LiBiO3 in No. 148
functional: r²SCAN+rVV10
E_form: -1.3 eV/atom